Calculated properties

formula & system & functional & remark & transition-state level, with the zero of energy at the separated reactants [eV] & transition-state energy relative to the adsorbed state [eV] & E$_{TS}$(inhibited) − E$_{TS}$(uninhibited), each at its best site [eV] & energy of the adsorbed products relative to the separated reactants [eV] & reaction energy between isolated reactants and isolated products [eV] \\
\hline
amorphous SiO$_{2}$ with 4.1 OH/nm² & reaction RuCpEt(CO)2 → Ru(C5H5)Et(CO)* + CO (RuCpEt(CO)2 = dicarbonyl(cyclopentadienyl)(ethyl)ruthenium) at a full inhibitor layer of (dimethylamino)trimethylsilane (bound by SiMe3(NMe2) + H* → SiC3H9* + C2H7N; 2.8 per nm²), less one molecule per cell,, slab cell with a surface area of 1.45 nm² & HSE06-D3(BJ)//r2SCAN+rVV10 & not checked against measurements; one patch of a glass that a learned potential made; the slab has a lower form & 1.72 & 2.53 & 0.42 & 1.37 & 1.58 \\